{"compound": "MgPt3", "space_group": "Cmmm", "system": "neutral Mg-on-Pt antisite (next to 2 Mg and 10 Pt), 32-atom cell", "method": "GGA-PBEsol", "electronic density of states near the Fermi level (within about 0.4 eV) [states/eV per atom]": 0.613}
{"compound": "TaSi2", "space_group": "No. 151", "system": "substitutional Sn on the Ta site, substitution level 1/9", "method": "HSE", "electronic density of states near the Fermi level (within about 0.4 eV) [states/eV per atom]": 0.251}
{"compound": "SiSbTe3", "space_group": "No. 148", "system": "2D sheet, 1 ML", "method": "optPBE-vdW", "formation enthalpy [eV per atom]": -0.03}
{"compound": "FeCo2B", "space_group": "Pnma", "system": "(010) surface, 6.5 Å film", "method": "GGA-PBEsol", "mean nearest-neighbour (NN) spacing [angstrom]": 2.000, "distance between the top and bottom atomic planes of the slab [angstrom]": 5.524, "shortest interatomic contact [angstrom]": 1.958}
{"compound": "(110)-oriented AlMo4Nb5 surface", "space_group": "No. 123", "system": "film 9.1 angstroms in thickness", "method": "GGA-PBEsol", "work function φ [eV]": 4.64}
{"compound": "In3Al2P3As2", "space_group": "Imm2", "system": "(100) surface, 6.1 Å film", "method": "r²SCAN", "conduction band minimum below the vacuum level [eV]": 4.72}
{"compound": "ordered Cs0.5K0.5C", "space_group": "No. 62", "method": "LDA", "remark": "doubtful: it includes the strain energy of another functional's geometry", "formation enthalpy [eV per atom]": 0.45}
{"compound": "Bi4In2Ba3", "system": "film with its surfaces parallel to the (010) planes, approximately 7 Å thick, indexed in the ordered unit cell, with Tl on the outermost In sites", "method": "WC", "electronic density of states near the Fermi level (within about 0.2 eV) [states/eV per atom]": 0.332}
{"compound": "(010)-oriented Ti2Ga2O7 surface", "space_group": "No. 14", "system": "film 4.9 angstroms in thickness", "method": "HSE", "calculated smallest direct gap [eV]": 4.617}
{"compound": "PtCu3", "space_group": "I4/mmm", "method": "r²SCAN", "electronic density of states near the Fermi level (within about 0.4 eV) [states/eV per atom]": 0.345}
{"compound": "(10-10)-oriented Al3Pd2Sc3Si surface", "space_group": "No. 189", "system": "film 12.2 angstroms in thickness", "method": "r²SCAN+SOC", "work function φ [eV]": 3.52}
{"compound": "(001)-oriented CdCa2O3 surface", "space_group": "No. 71", "system": "film 10.0 angstroms in thickness", "method": "LDA", "VBM depth below vacuum [eV]": 3.33}
{"compound": "ordered Zr0.25Ti0.75CoGe", "space_group": "No. 8", "method": "r²SCAN+rVV10", "cell volume per atom [A^3/atom]": 14.2}
{"compound": "Cu3Pt2Ba", "space_group": "No. 191", "method": "HSE", "bulk modulus K [GPa]": 99}
{"compound": "Co5Nb4Sb5", "space_group": "No. 82", "method": "rev-vdW-DF2", "calculated maximum bandgap in the neighbourhood of the Fermi energy [eV]": 1.025, "calculated highest occupied to lowest unoccupied eigenvalue gap [eV]": 1.025}
{"compound": "AlAg5", "space_group": "No. 123", "system": "neutral Al monovacancy, calculated in a cell of 24 atoms", "method": "rVV10", "remark": "doubtful", "electronic density of states near the Fermi level (within about 0.4 eV) [states/eV per atom]": 0.317}
{"compound": "AuPd4La2Sb3", "space_group": "No. 21", "system": "substitutional Cd on the Sb site (4-fold site), substitution level 1/9", "method": "GGA-PBEsol", "ΔE_sub [eV]": 0.98}
{"compound": "TaSc2B2", "space_group": "No. 15", "method": "PET-OMat-S (machine-learned potential)", "VRH shear modulus G [GPa]": 60.01, "Young's modulus (Voigt–Reuss–Hill average) [GPa]": 149.7, "highest Γ-point phonon frequency of the simulation cell [cm-1]": 599.4, "Hill-averaged Poisson ratio": 0.248, "polycrystalline P-wave velocity [km/s]": 5.491, "S-wave velocity of the polycrystalline material [km/s]": 3.180}
{"compound": "NbLaBa2O6", "space_group": "No. 12", "system": "substitutional P on the O site (5-fold site), substitution level 1/24", "method": "HSE", "ΔE_sub [eV]": 6.54}
{"compound": "AlHf4C2Sb", "space_group": "No. 187", "method": "r²SCAN", "unit-cell parameter a [angstrom]": 3.325, "unit-cell parameter c [angstrom]": 14.08}
{"compound": "HfTiZr2Se2Te6", "space_group": "P1", "method": "rVV10", "calculated Eg [eV]": 0.00}
{"compound": "WBa2O5", "space_group": "No. 62", "system": "substitutional S on the O site (site 3 of 4), substitution level 1/20", "method": "GGA-PBEsol", "ΔE_sub [eV]": 3.11}
{"compound": "ordered W0.5Mo0.5SeTe", "space_group": "No. 164", "system": "substitutional As on the Te site (site 2 of 2), substitution level 1/16", "method": "r²SCAN+D3(BJ)", "unit-cell parameter a [angstrom]": 3.394, "unit-cell parameter c [angstrom]": 27.21, "average of the 3 shortest interatomic distances from the doping site [angstrom]": 2.553, "lattice volume change on a per-atom basis [%]": -0.920}
{"compound": "Cs3GaF6", "space_group": "R-3", "system": "(11-20) surface, 13.4 Å film", "method": "GGA-PBEsol", "calculated Eg [eV]": 5.33}
{"compound": "SnCu3", "space_group": "No. 194", "system": "substitutional Mn on the Cu site, dopant: Mn, 16.7%", "method": "SCAN+rVV10", "electronic density of states near the Fermi level (within about 0.4 eV) [states/eV per atom]": 0.309, "spin polarization ratio near the Fermi energy [%]": -18.39, "total spin moment per cell [μB]": 4.149, "highest spin moment of any atom [μB]": 3.905}
{"compound": "(110)-oriented MnTaTi2 surface", "space_group": "No. 123", "system": "film 4.2 angstroms in thickness", "method": "optB88-vdW", "work function φ [eV]": 4.43}
{"compound": "Cu2Ni3Ca", "space_group": "No. 191", "method": "r²SCAN+rVV10", "electronic density of states near the Fermi level (within about 0.4 eV) [states/eV per atom]": 0.889}
{"compound": "L12 Fe3Ge", "system": "substitutional Ru on the Fe site, substitution level 1/24", "method": "r²SCAN", "unit-cell parameter a [angstrom]": 3.674, "average of the 12 shortest interatomic distances from the doping site [angstrom]": 2.625, "lattice volume change on a per-atom basis [%]": 0.683}
{"compound": "BiAuPd2", "space_group": "No. 225", "system": "substitutional Si on the Bi site, substitution level 1/8", "method": "GGA-PBEsol", "remark": "doubtful", "ΔE_sub [eV]": -0.74}
{"compound": "InAg6Ni3Sb", "space_group": "No. 8", "method": "GGA-PBEsol", "formation enthalpy [eV per atom]": 0.10}
{"compound": "tetragonal TiSrO3", "system": "substitutional Bi on the Sr site, substitution level 1/8", "method": "HSE", "remark": "doubtful", "total spin moment per cell [μB]": 0.500, "highest spin moment of any atom [μB]": 0.068}
{"compound": "Mo2WS5Te", "space_group": "No. 156", "system": "neutral S monovacancy (site 1 of 5), calculated in a cell of 36 atoms", "method": "r²SCANh", "calculated highest occupied to lowest unoccupied eigenvalue gap [eV]": 0.000}